{"compound": "V_O–F complex near the a-Al2O3/a-InGaZn4O7 interface", "system": "0.2 Å into the amorphous InGaZn4O7 from interface 2", "method": "r2SCAN", "remark": "one site in one model; a lower structure may be missing; includes a wider rearrangement of the stack; not checked against measurements", "binding energy (positive if bound) relative to interstitial F 7.0 Å into the amorphous InGaZn4O7 (Fermi level at the VBM of amorphous InGaZn4O7) [eV]": 1.77, "binding energy (positive if bound) relative to interstitial F 7.0 Å into the amorphous InGaZn4O7 (Fermi level at mid-gap of amorphous InGaZn4O7) [eV]": 1.77, "binding energy (positive if bound) relative to interstitial F 7.0 Å into the amorphous InGaZn4O7 (Fermi level at the CBM of amorphous InGaZn4O7) [eV]": 1.77}